{"formula": "PtAl", "case": "(110) film, about 9 Å thick, with Si for the outermost Al", "xc": "PBEsol", "vacuum work function [eV]": 4.98}
{"formula": "ZrPdSn", "sg": "P63/mmc", "case": "neutral vacant Sn site, 36 atoms/cell", "xc": "PBEsol", "mean density of states in a window of roughly ±0.4 eV centred on EF [states/eV per atom]": 0.528}
{"formula": "Hg4Mg8Te7SSe4", "sg": "P3m1", "xc": "MACE-MPA-0 (machine-learned potential)", "Debye temperature (elastic) [K]": 179.0}
{"formula": "Li2CaAg2P2(10-11)", "sg": "R-3m", "case": "film 10.9 angstroms in thickness", "xc": "LDA", "EA [eV]": 3.61}
{"formula": "NaAg2SbBr6", "sg": "R3", "case": "neutral vacant Ag site (site 2 of 2), 30 atoms/cell", "xc": "r²SCAN", "remark": "doubtful: the moment doesn't fit the electron count, so bands are partly filled on this k-mesh", "calculated widest gap in the density of states around EF [eV]": 2.482, "calculated energy separation between the highest filled and lowest empty states [eV]": 0.000}
{"formula": "TiSi2C3(11-20)", "sg": "P3m1", "case": "film 4.7 angstroms in thickness", "xc": "PBEsol", "vacuum work function [eV]": 4.53}
{"formula": "SrMgPt2Sn", "sg": "I-4m2", "case": "neutral vacant Pt site, vs. pure elements, 25 atoms/cell", "xc": "HSE06", "remark": "doubtful: it includes the strain energy of another functional's geometry", "E_f [eV]": 2.22}
{"formula": "SrCaTe4", "sg": "P4/nbm", "xc": "HSE06", "cell length a [Å]": 6.942, "c-axis lattice parameter [Å]": 8.239, "ρ [g/cm³]": 5.337, "mean nearest-neighbor separation [Å]": 2.974, "shortest interatomic distance d_min [Å]": 2.771}
{"formula": "Pb7S2Te5", "sg": "P-1", "case": "Na at the Pb position (next to 6 Te), sublattice concentration 1/14", "xc": "HSE06", "calculated widest gap in the density of states around EF [eV]": 1.188, "calculated energy separation between the highest filled and lowest empty states [eV]": 0.000}
{"formula": "Ti6WCo5", "sg": "Immm", "xc": "PBEsol", "volume per atom [Å³ per atom]": 13.1}
{"formula": "ZrPtGa2(001)", "sg": "Pnma", "case": "film 19.7 angstroms in thickness", "xc": "vdW-DF3-opt2", "mean density of states in a window of roughly ±0.2 eV centred on EF [states/eV per atom]": 0.405}
{"formula": "ordered Mg0.25Cd0.25Hg0.5Te0.125Se0.875", "sg": "I4mm", "xc": "PET-OMat-S (machine-learned potential)", "heat of formation [eV/atom]": -0.38}
{"formula": "Sc3Cu2Al7", "sg": "C2/m", "case": "neutral vacant Al site (6-fold site), 36 atoms/cell", "xc": "r²SCAN-L", "mean density of states in a window of roughly ±0.4 eV centred on EF [states/eV per atom]": 0.475}
{"formula": "chalcopyrite CuAlS2", "sg": "I-42d", "case": "Sb substituting for S, 1 in 16", "xc": "r²SCAN", "cell length a [Å]": 5.338, "c-axis lattice parameter [Å]": 10.59, "doped-site bond distance d_avg, averaged over the 4 nearest neighbours [Å]": 2.534, "per-atom volume change ΔV/V0 [%]": 2.865}
{"formula": "La2CoGe2", "sg": "C2/m", "case": "neutral vacant La site (8-fold site), vs. pure elements, 30 atoms/cell", "xc": "SevenNet-0 (machine-learned potential)", "E_f [eV]": 2.50}
{"formula": "In2Se", "sg": "C2/m", "xc": "HSE06", "calculated energy band gap [eV]": 0.00}
{"formula": "RbNaTeBr6", "sg": "P312", "xc": "HSE12", "calculated widest gap in the density of states around EF [eV]": 3.703, "calculated energy separation between the highest filled and lowest empty states [eV]": 3.703}
{"formula": "CuSeO4", "sg": "P-1", "case": "H at the O position (site 2 of 4), sublattice concentration 1/24", "xc": "LDA", "remark": "doubtful", "total spin magnetic moment of the cell [μB]": 1.001, "maximum site-projected spin moment [μB]": 0.561}
{"formula": "CoCu3", "sg": "P-6m2", "xc": "r²SCAN-L", "magnetization M [μ_B/atom]": 0.39}
{"formula": "Sc2Ge", "sg": "P4/nmm", "xc": "MACE-MPA-0 (machine-learned potential)", "B0 [GPa]": 71}
{"formula": "AgCd2AlSe4", "sg": "I-42m", "xc": "HSE06", "volume per atom [Å³ per atom]": 26.9}
{"formula": "Tl2PbZrS4", "sg": "C2/c", "case": "neutral H in an interstitial position, vs. pure elements, 32 atoms/cell", "xc": "N12", "remark": "doubtful: it includes the strain energy of another functional's geometry", "E_f [eV]": 1.49}
{"formula": "CdTe(010)", "sg": "Pbca", "case": "film 4.6 angstroms in thickness", "xc": "HSE06", "mean nearest-neighbor separation [Å]": 2.763, "separation of the film's two opposite outermost atomic planes [Å]": 2.562, "shortest interatomic distance d_min [Å]": 2.763}
{"formula": "Hf4InTe8", "sg": "R-3m", "case": "neutral Te interstitial, vs. pure elements, 52 atoms/cell", "xc": "optB88-vdW", "E_f [eV]": 1.23}